Simulation summary

Compound	Space group	System	Theory	Remark	Result
AgAlGeSe4	I-4	-	DFT-HSE06	-	theoretical least direct gap 2.50 eV
In6WO12	R-3	-	DFT-r2SCAN	-	formation energy -1.9 eV per atom
PdSr2	Pnma, #62	(0 0 1) surface	DFT-r2SCAN	-	surface energy 0.4 J/m²
WNb2Se2S4	Cm, #8	-	r2SCAN+D4	-	barrier to sliding 1.75 meV/Å²; barrier to sliding, at the harder gap if there are two 1.75 meV/Å²
GaMn	R-3m, #166	-	DFT-r2SCAN	-	bulk modulus 82 GPa
L12 Sn3La	Pm-3m, #221	(1 1 1) surface	DFT-r2SCAN	on (111), O next to La, H to La and Sn	barrier to splitting adsorbed H2O in r2SCAN 0.95 eV; barrier to splitting gaseous H2O in r2SCAN 0.27 eV; transition-state energy for splitting H2O in r2SCAN 0.265 eV
NaP	P212121	-	r2SCAN+rVV10	-	density 2.16 g/cm³; energy above competing phases 6 meV/atom; cohesive energy 2.86 eV/atom
Sn3Tl3Gd2	Pmmm, #47	(1 1 1) surface	DFT-r2SCAN	-	surface energy 0.6 J/m²
HP-Bi2O3	-	(10-10) surface	r2SCAN+rVV10	-	semilocal electron affinity 3.61 eV; semilocal ionisation energy 5.65 eV
V2ScO6	C2/m, #12	-	r2SCAN+U	the magnetic order is undecided	net magnetic moment 0.1 μB per atom
La3AsO6	Cmc2_1, #36	-	DFT-r2SCAN	-	formation energy -3.1 eV per atom
Cd3Mg2Se5	I-4m2, #119	-	HSE06 with spin-orbit coupling where it matters, averaged at 300 K, over all directions	-	mean hole mass in HSE06 0.99 mₑ
TaGdSr2O6	P2_1/c, #14	(1 1 -3) surface	DFT-r2SCAN	-	surface energy 1.2 J/m²
Sc2TiPt3	Immm	-	DFT-r2SCAN	-	formation energy -1.2 eV per atom
Pd13Se2	P-1, #2	(0 0 1) surface	DFT-r2SCAN	-	adsorption energy of H by r2SCAN -0.58 eV; adsorption energy of S by r2SCAN -1.60 eV; adsorption energy of H less that of S by r2SCAN 1.02 eV
Hf3Sr2O8	C2/m, #12	-	DFT-HSE06	-	formation energy -3.5 eV per atom